{"formula": "Rb2BeGeBr6", "sg": "R3", "xc": "r²SCAN+rVV10", "computed band gap [eV]": 3.24}
{"formula": "AlRhCoHf", "sg": "F-43m", "xc": "r2SCAN", "mean Bader basin volume (Hf) [Å³]": 12.4, "mean Bader basin volume (Co) [Å³]": 15.7, "mean Bader basin volume (Rh) [Å³]": 22.7, "mean Bader basin volume (Al) [Å³]": 7.9}
{"formula": "PtCaF6", "sg": "R-3", "xc": "r2SCAN", "electron mass (in the ab plane) [m_e]": 6.0, "electron mass (along c) [m_e]": 5.6}
{"formula": "Al3Au2CuHf3", "sg": "P-62m", "xc": "r2SCAN", "shear modulus [GPa]": 74.4, "Young's modulus [GPa]": 191, "Poisson ratio": 0.29, "density [g/cm³]": 11.3, "hydrostatic bulk modulus [GPa]": 149, "universal anisotropy index": 0.57}
{"formula": "Fe2Ge", "sg": "Pnma", "xc": "r2SCAN", "elastic constant (C44) [GPa]": 92.8, "elastic constant (C55) [GPa]": 60.9, "elastic constant (C66) [GPa]": 77.6}
{"formula": "In4Pd4Ca3", "sg": "Immm", "xc": "r2SCAN", "elastic constant (C44) [GPa]": 12.9, "elastic constant (C55) [GPa]": 16.4, "elastic constant (C66) [GPa]": 48.5}
{"formula": "Ba2Pt4Ge3Bi", "sg": "P-4m2", "xc": "r2SCAN", "wavelength (dip in reflectance) [nm]": 670, "reflectance (dip in reflectance) [%]": 54}
{"formula": "RuBi2AgO8", "sg": "Cmmm", "xc": "r2SCAN", "volume [Å³ per atom]": 13.0}
{"formula": "Cu2Hf4O", "sg": "Fd-3m", "xc": "r2SCAN", "magnetisation [T]": 0.12, "spin polarisation at Fermi level [%]": -6}
{"formula": "Cu2Rb2GeCl6", "sg": "C2/m", "xc": "r²SCAN+rVV10", "mean electron mass [electron masses]": 0.41}
{"formula": "PtIn5", "sg": "I4/mcm", "xc": "r2SCAN", "mean Bader basin volume (Pt) [Å³]": 24.0, "mean Bader basin volume (In) [Å³]": 23.0}
{"formula": "VOCl", "sg": "Pmmn", "xc": "r²SCAN+U+rVV10 shifted to the HSE06 gap", "refractive index at long wavelengths": 1.98, "electronic permittivity": 3.93, "refractive index at 589 nm": 2.04, "birefringence at long wavelengths": 0.081, "birefringence at 589 nm": 0.092, "Abbe number": 23}
{"formula": "Na2BaNpCl8", "sg": "P2/m", "xc": "r²SCAN+U", "field gradient Vzz (Na) [×10²¹ V/m²]": 0.42, "field gradient's asymmetry (Na)": 0.76, "quadrupole coupling size (Na) [MHz]": 1.05, "highest NQR line (Na) [MHz]": 0.573, "field gradient Vzz (Ba) [×10²¹ V/m²]": -15.0, "field gradient's asymmetry (Ba)": 0.72}
{"formula": "GaIr2Sr2Si", "sg": "P4mm", "xc": "r2SCAN", "electrons per atom (filled shells, Si 3p)": 3.1, "band centre from the Fermi level (filled shells, Si 3p) [eV]": -3.64}
{"formula": "Er2Ni12As7", "sg": "P-6", "xc": "r2SCAN", "states at the Fermi level per eV per atom of its element (Er 5d)": 0.46, "states at the Fermi level per eV per atom of its element (Ni 3d)": 0.61, "states at the Fermi level per eV per atom of its element (As 4s)": 0.024, "states at the Fermi level per eV per atom of its element (As 4p)": 0.30}
{"formula": "C18H14ClP", "sg": "P-1", "xc": "r²SCAN+rVV10", "mean Bader charge (C) [e]": -0.13, "mean Bader charge (H) [e]": 0.06, "mean Bader charge (P) [e]": 1.70, "mean Bader charge (Cl) [e]": -0.26}